compound & space group & functional & result \\
\hline
KCdTl & P4/nmm & rev-vdW-DF2 & magnetic moment 0.0 μB/atom \\
orthorhombic HgNaO4V & #63 & r²SCAN+rVV10 & magnetic moment 0.0 μB/atom \\
tetragonal La2PbS4 & #122 & HSE06 with spin-orbit coupling & calculated band-gap energy 2.5 eV \\
cubic Ba3Bi4O12Rb & #229 & DFT (r2SCAN) & width of the transparency window above the lowest plasmon 0.56 eV; width of the energy window where the principal components of Re ε differ in sign 0.00 eV; C* value in CIELAB colour space 22; CIE 1976 lightness (L*) 28; a* -4; yellowness (b*) -21 \\